First-principles data

We ran DFT (LDA) on vacancy-compensated Ca-doped Hf₀.₅Zr₀.₅O₂ (monoclinic, P21/c) with 3.12% Ca on cation sites and 1.56% vacancies on O sites (σ = 0, single SQS configuration, Zr₁₆Hf₁₅CaO₆₃) and found that its average clamped static dielectric constant is 18.2, its lowest principal static κ at fixed strain is 15.0, its middle eigenvalue of the static dielectric tensor at fixed strain is 19.1 and its maximum principal static dielectric constant, strain-clamped is 20.6.
When polar orthorhombic HfO₂ (space group 29) with cation-site Nd at 6.25% and compensating O vacancies on 1.56% of the O sublattice (σ = 0, single SQS configuration, Hf₃₀Nd₂O₆₃) is calculated with DFT (r2SCAN), the average clamped static dielectric constant is 22.4, the static dielectric tensor component ε_11 at fixed strain, with 1 along the long axis a is 19.8, the ε_22(0), electronic plus ionic, at fixed strain is 23.8 and the ε_33^S (static, polar axis c) is 23.5.
When tetragonal (P42/nmc) ZrO2 with Ce on 12.5% of the cation sites, with the dopants clustered on neighbouring sites (stress-free, Zr28Ce4O64 cell) is calculated with DFT-PBEsol (remark: the same calculation in r2SCAN+rVV10 missed its lab check), the average clamped static dielectric constant is 51.7, the lowest principal static κ at fixed strain is 21.7, the middle eigenvalue of the static dielectric tensor at fixed strain is 66.4 and the maximum principal static dielectric constant, strain-clamped is 67.1.
When Y-doped polar orthorhombic (Pca2_1) ZrO₂ with Y on 6.25% of cation sites, compensating vacancies on 1.56% and uncompensated vacancies on 1.56% of the O sites (σ = 0, single SQS configuration, Zr₃₀Y₂O₆₂) is calculated with DFT (r2SCAN) (remark: not checked against measurements), the average clamped static dielectric constant is 26.6, the one third of the trace of the optical dielectric tensor is 5.15, the static dielectric tensor component ε_11 at fixed strain, with 1 along the long axis a is 21.8, the ε_22(0), electronic plus ionic, at fixed strain is 27.7 and the ε_33^S (static, polar axis c) is 30.3.
When Ge-doped m-ZrO₂ (P21/c), 6.25 cat% Ge (lattice-matched to the polar phase's (111) plane under 0% biaxial strain, own minimum-energy orientation, cation disorder from a single Zr₃₀Ge₂O₆₄ SQS) is calculated with DFT (r2SCAN) (remark: not checked against measurements; the monoclinic phase is strongly distorted), the average clamped static dielectric constant is 28.3, the clamped static ε_⊥, with the long axis at approx. 55° and the twofold axis at approx. 55° to the film normal and the normal within its acute angle is 23.4, the one third of the trace of the optical dielectric tensor is 4.82, the lowest principal static κ at fixed strain is 18.6, the middle eigenvalue of the static dielectric tensor at fixed strain is 26.4 and the maximum principal static dielectric constant, strain-clamped is 39.9.
We ran DFT (LDA) on rutile-type TiO₂ with 2 substitutional Al on the Ti sublattice and 1 vacancy on the O sublattice per 8-formula-unit cell (one special quasirandom structure, stress-free, Cm, axes referred to ideal rutile with a ≤ b, single-domain state at 0 K, strain held fixed) (remark: the same calculation in r2SCAN+rVV10 missed its lab check; undoped rutile TiO2 comes out much too soft) and found that its orientationally averaged static dielectric constant is 41.3, its static ε_r (E ∥ a) is 44.8, its static κ along the b axis is 44.8 and its static relative permittivity along the c axis is 34.4.
When the 16-formula-unit anatase TiO₂ cell containing 1 substitutional Ga_Ti and 1 interstitial Li_i (most stable ordering identified (C2), optimized at zero stress, undistorted anatase axes labeled so that a ≤ b, single-domain state at 0 K and fixed strain) is calculated with DFT (LDA) (remark: the same calculation in r2SCAN+rVV10 missed its lab check), the orientationally averaged static dielectric constant is 44.4, the static ε_r (E ∥ a) is 52.8, the static κ along the b axis is 52.8 and the static relative permittivity along the c axis is 27.5.
We ran r2SCAN+rVV10 on yttrium-doped tetragonal ZrO₂ (space group P42/nmc) with Y on 6.25% of its cation sites and compensating vacancies on 1.56% of its O sites (lattice-matched to the polar phase's (001) plane under +2% biaxial strain, own minimum-energy orientation, cation disorder from a single Zr₃₀Y₂O₆₃ SQS) (remark: this method missed its lab check; the tetragonal cell is distorted, and is tetragonal only on average) and found that its average clamped static dielectric constant is 38.7, its static permittivity normal to the film at fixed strain, with its fourfold axis in the film's plane is 34.8, its lowest principal static κ at fixed strain is 18.5, its middle eigenvalue of the static dielectric tensor at fixed strain is 32.0 and its maximum principal static dielectric constant, strain-clamped is 65.5.